DFT results

elementary step MoO₂Br₂* + * → MoOBr₂* + O* on Mo(111) by harmonic transition-state theory on RPBE//rev-vdW-DF2 (remark: it probably has a faster way to split) → log10(k1/s⁻¹), forward step, T = 200 °C 6.8, log10(k1/s⁻¹), forward step, T = 300 °C 7.9, log10(k1/s⁻¹), forward step, T = 400 °C 8.7, log10 kb (s⁻¹ per site, unit coverages) at 300 °C 7.4, log10 of the reactive sticking coefficient at 300 °C 0.0
bond scission of adsorbed CCCCC that gives CCC* and C2* on Si-terminated C54-type TiSi₂(111) by harmonic transition-state theory on rev-vdW-DF2 (remark: this method missed its lab check on barriers; the surface itself rearranges; a much lower path may exist) → log10(k1/s⁻¹), forward step, T = 200 °C -0.3, log10(k1/s⁻¹), forward step, T = 300 °C 2.2, log10(k1/s⁻¹), forward step, T = 400 °C 4.0, log10 kb (s⁻¹ per site, unit coverages) at 300 °C 4.7
reaction Ru(chd)* + O* → Ru* + cyclo[CH(O)CH2CH2CHCHCH]* on Ru(0001), chd: 1,3-cyclohexadiene by harmonic transition-state theory on RPBE//rev-vdW-DF2 → log10 of the forward rate coefficient in s⁻¹ per surface site at 200 °C, for unit coverages of the reactants -17.1, log10 of the forward rate coefficient in s⁻¹ per surface site at 300 °C, for unit coverages of the reactants -12.1, log10 of the forward rate coefficient in s⁻¹ per surface site at 400 °C, for unit coverages of the reactants -8.5, log10 kb (s⁻¹ per site, unit coverages) at 300 °C 0.1
reaction Rh(Cp)* + O* → Rh* + cyclo[CH(O)CHCHCHCH]* on Rh(111) by harmonic transition-state theory on RPBE//rev-vdW-DF2 (remark: the saddle is only one stage's, and another may be higher; DFT didn't follow the whole path) → log10 of the forward rate coefficient in s⁻¹ per surface site at 200 °C, for unit coverages of the reactants -16.3, log10 of the forward rate coefficient in s⁻¹ per surface site at 300 °C, for unit coverages of the reactants -11.4, log10 of the forward rate coefficient in s⁻¹ per surface site at 400 °C, for unit coverages of the reactants -7.9, log10 kb (s⁻¹ per site, unit coverages) at 300 °C 4.2
dissociation of Al(iPr-AMD)(CH₃)₂* into Al(CH₃)₂* and iPr-AMD* on the Al/Ni-terminated NiAl(110) surface, iPr-amd: N,N'-diisopropylacetamidinate by harmonic transition-state theory on RPBE//rev-vdW-DF2 (remark: the reactant is unbound in this method, so this means little) → log10(k1/s⁻¹), forward step, T = 200 °C -0.6, log10(k1/s⁻¹), forward step, T = 300 °C 1.3, log10(k1/s⁻¹), forward step, T = 400 °C 2.7
the reaction Mo(NH)I3* → MoI3* + NH* on Mo/N-terminated β-Mo2N(001) by harmonic transition-state theory on r²SCAN+rVV10//rev-vdW-DF2 (remark: the same calculation in rev-vdW-DF2 missed its lab check on barriers; the program warned about an electronic state; only an estimate, as no saddle converged) → log10(k1/s⁻¹), forward step, T = 200 °C 3.7, log10(k1/s⁻¹), forward step, T = 300 °C 5.3, log10(k1/s⁻¹), forward step, T = 400 °C 6.5
reaction RhCl3* → RhCl2* + Cl* on Si-terminated MnP-type RhSi(011) (axes b < a < c) precovered with 3.8 N(CH3)2 per nm², 1.58 nm² cell by harmonic transition-state theory on rev-vdW-DF2 (remark: this method missed its lab check on clean surfaces' barriers; the layer rearranges into a higher form than its reference, and a lower one may exist; an adsorbed state may be short-lived; it may split as it lands; may be too fast, as any rise to the separated fragments isn't counted) → log10(k1/s⁻¹), forward step, T = 200 °C 10.0, log10(k1/s⁻¹), forward step, T = 300 °C 10.4, log10(k1/s⁻¹), forward step, T = 400 °C 10.8
Ta(CH₃)₃(ads) → Ta(CH₃)₂(ads) + CH₃(ads) on Al₃Ta(110) with Al termination by harmonic transition-state theory on r²SCAN+rVV10//rev-vdW-DF2 (remark: the same calculation in rev-vdW-DF2 missed its lab check on barriers; the saddle has no imaginary mode on a rigid slab) → log10(k1/s⁻¹), forward step, T = 200 °C 6.7, log10(k1/s⁻¹), forward step, T = 300 °C 7.9, log10(k1/s⁻¹), forward step, T = 400 °C 8.8, log10 kb (s⁻¹ per site, unit coverages) at 300 °C 8.2
CH₂CNC(a) → CH₂C(a) + CN(a) on the cobalt (0001) surface by harmonic transition-state theory on optB88-vdW//rev-vdW-DF2 (remark: the same calculation in rev-vdW-DF2 missed its lab check on barriers) → log10(k1/s⁻¹), forward step, T = 200 °C 10.6, log10(k1/s⁻¹), forward step, T = 300 °C 11.2, log10(k1/s⁻¹), forward step, T = 400 °C 11.6, log10 kb (s⁻¹ per site, unit coverages) at 300 °C 3.1
the reaction Ti(CH3CH(CH2)CH3)Cl3* + H* → TiCl3* + CH3CH(CH3)CH3* on Al-terminated γ-TiAl(110) by harmonic transition-state theory on r²SCAN+rVV10//rev-vdW-DF2 (remark: the same calculation in rev-vdW-DF2 missed its lab check on barriers; a much lower path may exist; the slab's lower magnetic state isn't used) → log10 of the forward rate coefficient in s⁻¹ per surface site at 200 °C, for unit coverages of the reactants -0.7, log10 of the forward rate coefficient in s⁻¹ per surface site at 300 °C, for unit coverages of the reactants 1.8, log10 of the forward rate coefficient in s⁻¹ per surface site at 400 °C, for unit coverages of the reactants 3.6
the reaction CH3CCH2* → CH2CCH2* + H* on Al-terminated RuAl(100) by harmonic transition-state theory on RPBE//rev-vdW-DF2 → log10(k1/s⁻¹), forward step, T = 200 °C -1.1, log10(k1/s⁻¹), forward step, T = 300 °C 1.2, log10(k1/s⁻¹), forward step, T = 400 °C 2.8, log10 kb (s⁻¹ per site, unit coverages) at 300 °C 3.1
dissociation of adsorbed SiClI into SiCl* and I* on Si-terminated NiSi₂(111) by harmonic transition-state theory on rev-vdW-DF2 (remark: this method missed its lab check on barriers; no saddle, as the path falls straight to the products) → log10(k1/s⁻¹), forward step, T = 200 °C 12.9, log10(k1/s⁻¹), forward step, T = 300 °C 12.8, log10(k1/s⁻¹), forward step, T = 400 °C 12.7, log10 kb (s⁻¹ per site, unit coverages) at 300 °C 10.6
conversion of Si₃H₈* and Cl* to SiH₃SiH₂SiH₂* and HCl* on the Si-terminated (210) facet of TiSi (unit cell with b < c < a) by harmonic transition-state theory on rev-vdW-DF2 (remark: this method missed its lab check on barriers; an adsorbate has partly split; a lower path, on which other bonds change too, may exist) → log10 of the forward rate coefficient in s⁻¹ per surface site at 200 °C, for unit coverages of the reactants -1.9, log10 of the forward rate coefficient in s⁻¹ per surface site at 300 °C, for unit coverages of the reactants 0.7, log10 of the forward rate coefficient in s⁻¹ per surface site at 400 °C, for unit coverages of the reactants 2.6, log10 kb (s⁻¹ per site, unit coverages) at 300 °C 8.2
the reaction Ir(MeCp)(cod)* + O* → Ir(cod)* + cyclo[C(CH3)(O)CHCHCHCH]* on Ir(211), cod: 1,5-cyclooctadiene by harmonic transition-state theory on rev-vdW-DF2 (remark: this method missed its lab check on barriers; the saddle is only one stage's, and another may be higher; a much lower path may exist; DFT didn't follow the whole path) → log10 of the forward rate coefficient in s⁻¹ per surface site at 200 °C, for unit coverages of the reactants -18.0, log10 of the forward rate coefficient in s⁻¹ per surface site at 300 °C, for unit coverages of the reactants -12.6, log10 of the forward rate coefficient in s⁻¹ per surface site at 400 °C, for unit coverages of the reactants -8.9, log10 kb (s⁻¹ per site, unit coverages) at 300 °C -18.6
SiH₂SiH₂* → 2 SiH₂* on Si-terminated CoSi₂(111) by harmonic transition-state theory on r²SCAN+rVV10//rev-vdW-DF2 (remark: the same calculation in rev-vdW-DF2 missed its lab check on barriers; a bond is so stretched that an adsorbate may be little more than its pieces; no saddle was found on the path) → log10(k1/s⁻¹), forward step, T = 200 °C 13.0, log10(k1/s⁻¹), forward step, T = 300 °C 13.1, log10(k1/s⁻¹), forward step, T = 400 °C 13.1
the reaction C2H2* → 2 CH* on Ru/Si-terminated CsCl-type RuSi(110) by harmonic transition-state theory on RPBE//rev-vdW-DF2 → log10(k1/s⁻¹), forward step, T = 200 °C -0.3, log10(k1/s⁻¹), forward step, T = 300 °C 2.1, log10(k1/s⁻¹), forward step, T = 400 °C 3.8, log10 kb (s⁻¹ per site, unit coverages) at 300 °C 7.1, log10 of the reactive sticking coefficient at 300 °C -6.0
the reaction cyclo[CCCH2CCCHCHCH]* → CH2CCCHCHCHCC* on Al/Ir-terminated IrAl(110) by harmonic transition-state theory on rev-vdW-DF2 (remark: this method missed its lab check on barriers; the barrier may be too low, as DFT didn't follow the whole path) → log10(k1/s⁻¹), forward step, T = 200 °C 2.5, log10(k1/s⁻¹), forward step, T = 300 °C 4.4, log10(k1/s⁻¹), forward step, T = 400 °C 5.8, log10 of the reverse rate coefficient in s⁻¹ at 300 °C 4.8
reaction Pt(CH3)2(Cp)* → Pt(CH3)(Cp)* + CH3* on Si-terminated PtSi(011) (axes b < a < c) by harmonic transition-state theory on optB88-vdW//rev-vdW-DF2 (remark: the same calculation in rev-vdW-DF2 missed its lab check on barriers; the barrier may be far too high, as the path may not begin at the reactant's lowest pose) → log10(k1/s⁻¹), forward step, T = 200 °C 5.3, log10(k1/s⁻¹), forward step, T = 300 °C 6.7, log10(k1/s⁻¹), forward step, T = 400 °C 7.8
the reaction Pt(MeCp)(CH3)2* → Pt(MeCp)(CH3)* + CH3* on Pt(111) by harmonic transition-state theory on r²SCAN+rVV10//rev-vdW-DF2 (remark: the same calculation in rev-vdW-DF2 missed its lab check on barriers) → log10(k1/s⁻¹), forward step, T = 200 °C 6.1, log10(k1/s⁻¹), forward step, T = 300 °C 7.3, log10(k1/s⁻¹), forward step, T = 400 °C 8.2, log10 kb (s⁻¹ per site, unit coverages) at 300 °C 3.0
bond scission of adsorbed Mo(PF₃)₄ that gives Mo(PF₃)₃* and PF₃* on Si-terminated MoSi₂(112) with the tetragonal crystal structure by harmonic transition-state theory on optB88-vdW//rev-vdW-DF2 (remark: the same calculation in rev-vdW-DF2 missed its lab check on barriers; the surface itself rearranges) → log10(k1/s⁻¹), forward step, T = 200 °C 10.3, log10(k1/s⁻¹), forward step, T = 300 °C 10.8, log10(k1/s⁻¹), forward step, T = 400 °C 11.3
the reaction Co(acac)3* + H* → Co(acac)2* + Hacac* on Co/Si-terminated CoSi(100), Hacac: acetylacetone (enol), acac: acetylacetonate by harmonic transition-state theory on optB88-vdW//rev-vdW-DF2 (remark: the same calculation in rev-vdW-DF2 missed its lab check on barriers; the saddle is only one stage's, and another may be higher; DFT didn't follow the whole path) → log10 of the forward rate coefficient in s⁻¹ per surface site at 200 °C, for unit coverages of the reactants 3.0, log10 of the forward rate coefficient in s⁻¹ per surface site at 300 °C, for unit coverages of the reactants 4.8, log10 of the forward rate coefficient in s⁻¹ per surface site at 400 °C, for unit coverages of the reactants 6.0, log10 kb (s⁻¹ per site, unit coverages) at 300 °C -6.0
the reaction CH3C(CH2)(CH3)N* → CH3C(CH2)CH3* + N* on N-terminated ε-TaN(10-11) by harmonic transition-state theory on RPBE//rev-vdW-DF2 → log10(k1/s⁻¹), forward step, T = 200 °C 7.3, log10(k1/s⁻¹), forward step, T = 300 °C 8.4, log10(k1/s⁻¹), forward step, T = 400 °C 9.2, log10 kb (s⁻¹ per site, unit coverages) at 300 °C 5.8
CH₃NCH(ads) → CH₃N(ads) + CH(ads) on NbSi₂(101̄2) with Si termination by harmonic transition-state theory on optB88-vdW//rev-vdW-DF2 (remark: the same calculation in rev-vdW-DF2 missed its lab check on barriers) → log10(k1/s⁻¹), forward step, T = 200 °C 7.6, log10(k1/s⁻¹), forward step, T = 300 °C 8.6, log10(k1/s⁻¹), forward step, T = 400 °C 9.3, log10 kb (s⁻¹ per site, unit coverages) at 300 °C -1.7
cleavage of nitrogen from surface-bound CH₃C(CH₂)(CH₃)N, with CH₃C(CH₂)CH₃ and N both staying adsorbed, on tetragonal WSi₂(112) terminated by silicon by harmonic transition-state theory on optB88-vdW//rev-vdW-DF2 (remark: the same calculation in rev-vdW-DF2 missed its lab check on barriers) → log10(k1/s⁻¹), forward step, T = 200 °C 7.7, log10(k1/s⁻¹), forward step, T = 300 °C 8.8, log10(k1/s⁻¹), forward step, T = 400 °C 9.6, log10 kb (s⁻¹ per site, unit coverages) at 300 °C 8.6